Crystal & System & Functional & Remark & Result \\
\hline
bilayer of GaSe-type Ga2SeTe (Se-Ga-Ga-Te from the bottom) on ZrSe2 midway between AbC AccA and AbC BaaB stacking & sites labeled bottom to top, uppercase for anions and lowercase for cations, strained to the same lattice parameter & r²SCAN+rVV10 & not checked against measurements & energy relative to AbC AccA stacking 20.39 meV per unit cell; interlayer spacing between the facing atomic planes 3.311 Å; electrostatic potential step (vacuum above minus below) 378.0 mV \\
bilayer of GaSe-type GaInS2 (S-Ga-In-S from the bottom) on PtSe2 midway between AbC AccA and AbC BaaB stacking & sites labeled bottom to top, uppercase for anions and lowercase for cations, strained to the same lattice parameter & r²SCAN+rVV10 & not checked against measurements & energy relative to AbC AccA stacking 16.90 meV per unit cell; interlayer spacing between the facing atomic planes 3.239 Å; electrostatic potential step (vacuum above minus below) -319.7 mV \\
bilayer of GaSe-type GaInS2 (S-Ga-In-S from the bottom) on ZrS2 in AbC BaaB stacking & sites labeled bottom to top, uppercase for anions and lowercase for cations, strained to the same lattice parameter & rev-vdW-DF2 & not checked against measurements & energy relative to AbC AccA stacking 11.23 meV per unit cell; interlayer spacing between the facing atomic planes 3.059 Å; electrostatic potential step (vacuum above minus below) -406.5 mV; interlayer shear mode of rigid layers 14.4 cm-1; interlayer breathing mode of rigid layers 32.7 cm-1 \\
bilayer of GaSe-type Ga2SeTe (Se-Ga-Ga-Te from the bottom) on SnSe2 in AbC BaaB stacking & sites labeled bottom to top, uppercase for anions and lowercase for cations, strained to the same lattice parameter & DFT-LDA & not checked against measurements; rough, as the gap is nearly or fully closed & energy relative to AbC AccA stacking -0.25 meV per unit cell; interlayer spacing between the facing atomic planes 2.887 Å; electrostatic potential step (vacuum above minus below) 549.1 mV; interlayer shear mode of rigid layers 16.8 cm-1; interlayer breathing mode of rigid layers 25.9 cm-1 \\
bilayer of GaSe-type GaInS2 (S-In-Ga-S from the bottom) on SnSe2 with its upper layer shifted 1/6 of the cell's long diagonal from AbC CbbC stacking & letters read from the bottom, capitals for anions, all layers strained to one lattice, AbC AccA stacking at 1/3 & r²SCAN+rVV10 & not checked against measurements & energy relative to AbC AccA stacking 44.42 meV per unit cell; interlayer spacing between the facing atomic planes 3.506 Å; electrostatic potential step (vacuum above minus below) 335.8 mV \\
bilayer of GaSe-type Ga2SSe (S-Ga-Ga-Se from the bottom) on PtSe2 midway between AbC AccA and AbC BaaB stacking & sites labeled bottom to top, uppercase for anions and lowercase for cations, strained to the same lattice parameter & r²SCAN+rVV10 & not checked against measurements & energy relative to AbC AccA stacking 14.95 meV per unit cell; interlayer spacing between the facing atomic planes 3.267 Å; electrostatic potential step (vacuum above minus below) 316.8 mV \\
bilayer of GaSe-type GaInS2 (S-In-Ga-S from the bottom) on HfSe2 in AbC BaaB stacking & sites labeled bottom to top, uppercase for anions and lowercase for cations, strained to the same lattice parameter & DFT-LDA & not checked against measurements & energy relative to AbC AccA stacking 20.08 meV per unit cell; interlayer spacing between the facing atomic planes 2.969 Å; electrostatic potential step (vacuum above minus below) 278.4 mV; interlayer shear mode of rigid layers 11.1 cm-1; interlayer breathing mode of rigid layers 27.6 cm-1 \\
antiparallel AbC BaaB stacking of a GaSe-prototype InS layer on a ZrSe2 layer & sites labeled bottom to top, uppercase for anions and lowercase for cations, strained to the same lattice parameter & HSE06-D3(BJ) on r²SCAN+rVV10 geometries & not checked against measurements; sensitive to the layer spacing, which this method didn't relax & energy relative to AbC AccA stacking 14.21 meV per unit cell \\
a bilayer of GaSe-type Ga2SSe (Se-Ga-Ga-S from the bottom) on HfS2 with its upper layer shifted 1/6 of the cell's long diagonal from AbC CbbC stacking & sites lettered from the bottom, anions in capitals, strained to a common lattice, AbC AccA is at 1/3 & r²SCAN+rVV10 & not checked against measurements & energy relative to AbC AccA stacking 41.54 meV per unit cell; interlayer spacing between the facing atomic planes 3.494 Å; electrostatic potential step (vacuum above minus below) -129.8 mV \\